## alpha-cristobalite SiO2 (101) surface carrying 4.9 × 10¹⁴ single silanols/cm², band of the symmetric C-H stretch of CH2 bonded to C and Mo (one mode per cell) at the reacting site after the step O-MoCl4* + AlEt3 → O-MoEtCl3* + AlEt2Cl (earlier: MoCl5 binds at O-H and loses Cl as HCl), 1.6 nm² cell
r2SCAN+rVV10 results
remark: not checked against measurements; the product may have lower forms
infrared intensity (per cell, field normal to the surface): 2.2 km/mol

## clean m-HfO2(001), O atom (in C4H10AlO; bonded to C and Al, and to Hf of the surface) of reacted AlMe2(OiPr) (split into C4H10AlO (on Hf and O) and CH3 (on Hf)), coverage 0.95 per nm²
r2SCAN on r2SCAN+rVV10 geometries results
remark: the surface is metastable, as it has a lower form; other products may be lower
Bader charge of O (ground state): -1.35 e
Bader charge of O (with the core hole, counting its charge): -0.80 e
adsorbate's gain of Bader electrons with the core hole (which overstates the charge transfer): 0.18

## SiH3CH3(ads) on NbSi2(10-12) (Si-term., 3.9 N(CH3)2/nm² preadsorbed), 1.53 nm² cell
RPBE//rev-vdW-DF2 results
remark: the same calculation in rev-vdW-DF2 missed its lab check on clean surfaces; an adsorbed state may be short-lived; it binds differently on the clean surface
change in adsorption energy from the clean surface (positive if weaker): 0.32 eV

## beryllium and titanium co-doped GaN, hexagonal BN-like polymorph with planarity enforced, 4.17% and 4.17% of cation sites respectively, stress-free, one quasi-random Ga44Be2Ti2N48 cell
r2SCAN+rVV10 results
remark: not checked against measurements
energy relative to the wurtzite phase: 435.3 meV per formula unit

## Si0.5Ge0.5(100), with OH on each dimer's Si and H on its Ge, on alternate sides of the row, etch step (*GeH)(*Si)2Si(OH) + HF(g) → (*GeH)(*Si)2SiF + H2O(g) (HF replacing OH), at the Si that starts bonded to O at 1.66, Si at 2.35, Si at 2.36 and Ge at 2.47 Å, whose 1.66 Å bond breaks, 1.22 nm² cell
HSE06-D3(BJ)//r2SCAN+rVV10 with a ωB97M-V cluster correction results
remark: r2SCAN+rVV10 missed its lab check on barriers; one random arrangement of the alloy
activation barrier (from the adsorbed state): 1.17 eV
transition-state energy (relative to the separated reactants): 0.54 eV
reverse barrier (from the adsorbed products): 1.36 eV

## clean Al(111) + 3.6 Cl/nm², recoil ejection of AlCl from the surface, kick along the outward normal to the group fragment of 1 Al and 1 Cl as a whole, which has 2 Al-Al and 2 Al-Cl bonds to the surface and whose Al lies 1.65 Å below the highest atom, 0.83 nm² cell at 0 K, one trajectory after a recoil of 2.249 eV, the departing fragment being the kicked atoms with any ligands that hung on them, less any that have broken away
r2SCAN molecular dynamics results
force pulling the departing fragment back (at 21.87 fs): 1.57 eV/Å
force pulling the departing fragment back (at 44.15 fs): 2.07 eV/Å
force pulling the departing fragment back (at 102.58 fs): 0.18 eV/Å
force pulling the departing fragment back (at 231.14 fs): -0.72 eV/Å

## wurtzite gallium nitride [P63mc, No. 186], osmium substituting for gallium, charge +3, spin 1, about C3v symmetry, nucleus: Ga with 4 N at 1.93 to 2.00 Å, 5.18 Å from the atom with the most spin
r2SCAN on HSE06 geometries results
remark: the isotropic part lacks core polarization; in a test radical the isotropic part was over 25% off the all-electron value
isotropic ⁶⁹Ga hyperfine coupling a: -1.86 MHz
axial ⁶⁹Ga hyperfine coupling b (A∥ = a + 2b): -0.06 MHz

## baddeleyite (zirconia), pair made of a hydrogen interstitial defect and aluminum substituting for zirconium, charge -1, spin 1/2, about C1 symmetry, nucleus: Zr with 7 O at 2.07 to 2.32 Å, 3.32 Å from the atom with the most spin
DD-PBE0 on HSE06 geometries results
remark: this charge is never the stable one
net spin on the atom (in its Voronoi cell): 0.078 electrons